First-principles data

r2SCAN+D4 run on rhombohedral Sb2Te3 in R-3m, sheet, 1 layer finished: calculated E_g^dir = 1.085 eV